With RPA+rSE@PBEsol//r²SCAN+rVV10, we obtain for AlCl3/α-cristobalite SiO2(101) with 4.9 Si–CH3 nm⁻² (not dissociated, surface concentration 0.61E14 cm-2) (remark: not checked against measurements; counts from the monomer, though the vapour can be largely dimers) an adsorption energy (negative if bound) of -0.81 eV. With DD-r²SCAN + one-dimensional multiphonon theory with HSE06 coupling, we obtain for an interstitial copper atom in Si (μ_tot(q = +1) = 0 μB, μ_tot(q = 0) = 1 μB) (remark: from an extrapolated curve; other routes probably dominate; such values missed their lab check badly, and real capture can be far faster) a direct multiphonon capture cross-section at 300 K (electron capture at charge +1) of 3.8e-17 cm². With PBE0-D3(BJ)//ωB97X-D3(BJ), we obtain for the gas-phase ion-pair formation e⁻ + OsOCl4 → OsCl4⁺ + O⁻ + e⁻ (remark: not checked against measurements) a thermochemical threshold energy at 0 K of 12.06 eV. Calculations on chlorine substituting for oxygen in amorphous indium gallium zinc oxide (In:Ga:Zn = 2:3:1) (EF = EC, relative to ½Cl2 and ½O2, O site with neighbors Ga (1.88 Å), Ga (2.02 Å), Zn (2.12 Å) and In (2.22 Å) in the pristine host) with DFT-r2SCAN (remark: a learned potential made the glass; not checked against measurements; one site in one model; in a larger cell the conduction band may take its electrons) yield a formation energy (charge -1) of 3.84 eV. Calculations on an O atom (bonded to 1 In and 2 Ga; 2.26 Å from the defect) at an O vacancy (charge 0; the missing O was bonded to 1 In, 1 Ga and 2 Zn; nearest metals Ga at 1.5 Å, Zn at 1.8 Å, In at 2.3 Å, Zn at 2.6 Å and Ga at 3.4 Å) in melt-quenched amorphous InGaZnO4 (quench rate 270 K/ps) with HSE06 on r²SCAN geometries (remark: such values missed their lab check; a learned potential made the glass; the structure isn't a minimum in HSE06; includes a lasting rearrangement of the glass; the sign means little, as η is near 1) yield a quadrupole coupling C_Q of ¹⁷O of 5.57 MHz. Calculations on the reaction GeH4(g) → GeH3* + H* (dissociative adsorption; GeH3 goes to the C atom and H to the Si atom) at an atom of a step's edge and the lower terrace's nearest (bare Si and bare C) on stepped 4H-SiC(000-1) surface with bilayer steps, H-terminated except at the reaction site (periodic surface cell, 2.62 nm²) with rev-vdW-DF2//r²SCAN+rVV10 (remark: not checked against measurements) yield an adsorption energy before reaction (negative if bound) of -0.24 eV, a reaction energy (from the separated reactants to the product) of -2.58 eV and a reaction energy (from the separated reactants to the product, at the best site found) of -3.51 eV. With LAK + defect scattering theory, we obtain for an interstitial fluorine atom in CuAl2 in I4/mcm, tetragonal (remark: not checked against measurements) a residual resistivity in the dilute limit (averaged over directions) of 4.71 μΩ cm per at.%. Calculations on CH3C(C)CH on Ru(0001) with rev-vdW-DF2 yield a net Bader charge on the adsorbate of -0.77 e, a work function change on adsorption (one adsorbate per 1.02 nm²) of -0.53 eV and a highest harmonic wavenumber of the adsorbate of 3023 cm-1.